Calculations on the etch step (*O)Si(CH3)3 + HF(g) → (*O)SiF(CH3)2 + CH4(g) (HF replacing CH3) on α-cristobalite SiO2(101) with 2.4 OSiMe3 and 2.4 OH per nm² (1.63 nm² cell) with ωB97M-V//r²SCAN+rVV10 (remark: r2SCAN+rVV10 missed its lab check on barriers) yield an activation energy E_a, referenced to the adsorbed state of 1.73 eV, a ΔE_TS (relative to the separated reactants) of 1.36 eV and a reverse barrier height referenced to the adsorbed products of 3.27 eV.
Calculations on the etch step (*O)2(*SiH)SiF + HF(g) → (*O)2SiF2 + *SiH2 (HF breaking the Si-Si dimer bond; O inserted in two of its back bonds) on (2×1)-reconstructed Si(100) carrying one H on every dimer atom (lateral cell area of 1.18 nm²) with r²SCAN+rVV10 (remark: this method missed its lab check on barriers) yield an activation energy E_a, referenced to the adsorbed state of 1.53 eV, a ΔE_TS (relative to the separated reactants) of 1.24 eV and a reverse barrier of 3.23 eV.
Calculations on the reaction SiH2Cl* + H* → SiH2* + HCl(g) (elimination from an adsorbed fragment; the group's Cl leaves with the other site's H, and its Si atom bonds to that site) at neighbouring atoms of two dimers in one row (Ge-SiH2Cl and Ge-H) on otherwise H-covered Si(001)-2×1 (2.36 nm² cell) with HSE06-D3(BJ)//r²SCAN+rVV10 (remark: not checked against measurements) yield an activation energy from the start of the reaction path of 2.72 eV and an E_b,rev referenced to the adsorbed products of 1.09 eV.